Calculated properties

| Compound | Space group | Method | Remark | Result |
|---|---|---|---|---|
| BaSr2In2Sb4 | C2/m | r2SCAN+rVV10 | metallic, and in good metals electrons carry most of the heat | Pugh's ratio B/G 1.98; longitudinal wave velocity 3.28 km s⁻¹; shear-wave speed c_s 1.80 km s⁻¹; mean sound speed 2.01 km s⁻¹; Debye temperature 184 K; lower limit of lattice thermal conductivity 0.36 W m-1 K-1 |
| Y2HfSi2 | P4/mbm | r2SCAN | - | unscreened Drude plasma frequency ħω_p 2.80 eV; smallest principal Drude plasma energy ħω_p 2.43 eV; position of the lowest plasmon resonance 15.53 eV; opaque-surface solar absorptance α_sol 53 %; visible light transmission (VLT) through a 10 nm film 28 %; bandwidth of hyperbolic dispersion 0.00 eV |
| MgNi2In | P4/mmm | r2SCAN | - | maximum ρλ over the transport axes 8.43 ×10⁻¹⁶ Ω m² |
| C12H9Br2NO2S | P-1 | r2SCAN+rVV10 | - | volume 12 Å3/atom |
| YScSe2 | R-3m | r2SCAN | - | volume 22 Å3/atom |
| BaAu6Si | R-3m | r2SCAN | - | wavelength at the reflectance minimum 720 nm; R at the reflectance dip 53 % |
| BaSm2NiO5 | Immm | r2SCAN+U | - | Ba 5p orbital occupancy per atom 5.9; occupied Ba 5p band centre relative to the VBM -11.85 eV; Sm 5d orbital occupancy per atom 1.3; occupied Sm 5d band centre relative to the VBM -2.89 eV; Ni 3d orbital occupancy per atom 8.2; occupied Ni 3d band centre relative to the VBM -2.86 eV |
| CaRh2Sb2 | P4/nmm | r2SCAN | - | Rh 4d orbital occupancy per atom 8.6; centroid of the occupied Rh 4d PDOS (E_F = 0) -2.73 eV; Sb 5s orbital occupancy per atom 1.6; centroid of the occupied Sb 5s PDOS (E_F = 0) -10.24 eV; Sb 5p orbital occupancy per atom 3.5; centroid of the occupied Sb 5p PDOS (E_F = 0) -3.91 eV |
| Hf6Ni7Al16 | Fm-3m | r2SCAN | - | electronic density of states N(E_F) with SO coupling 0.35 per eV per atom; E_coh (SOC) 4.98 eV/atom |
| ScZr2Ag | Cm | r2SCAN | - | maximum ρλ over the transport axes 29.0 ×10⁻¹⁶ Ω m² |
| Sn3Te4 | C2/m | r2SCAN+rVV10 | - | elastic stiffness constant C11 59.7 GPa; elastic stiffness constant C12 27.1 GPa; elastic stiffness constant C13 24.4 GPa; elastic stiffness constant C22 63.4 GPa; elastic stiffness constant C23 24.7 GPa; elastic stiffness constant C33 37.1 GPa |
| CoZn6 | Cmmm | r2SCAN | - | log-log slope of magnetic moment versus volume 2.44; hydrostatic bulk modulus 97.7 GPa |
| CoIr2 | P-3m1 | r2SCAN | metallic, and in good metals electrons carry most of the heat | Pugh's ratio B/G 1.76; longitudinal wave velocity 5.45 km s⁻¹; shear-wave speed c_s 3.10 km s⁻¹; mean sound speed 3.45 km s⁻¹; Debye temperature 434 K; lower limit of lattice thermal conductivity 1.2 W m-1 K-1 |
| PdPt5Cu6 | P2/m | r2SCAN | - | Pd 4d projected DOS at the Fermi level (states/eV per Pd atom) 0.59; Pt 5d projected DOS at the Fermi level (states/eV per Pt atom) 0.82; Cu 3d projected DOS at the Fermi level (states/eV per Cu atom) 0.40 |
| Ba2CuAu3Sn4 | P-4m2 | r2SCAN | - | unscreened Drude plasma frequency ħω_p 4.87 eV; smallest principal Drude plasma energy ħω_p 3.75 eV; position of the lowest plasmon resonance 11.28 eV; negative of the ratio of the real to the imaginary part of the permittivity at 633 nm 0.26; opaque-surface solar absorptance α_sol 41 %; visible light transmission (VLT) through a 10 nm film 35 % |
| Ba4ZnO | Cmcm | r2SCAN | - | Ba 5d projected DOS at the Fermi level (states/eV per Ba atom) 0.60; Zn 3d projected DOS at the Fermi level (states/eV per Zn atom) 0.002; O 2p projected DOS at the Fermi level (states/eV per O atom) 0.039 |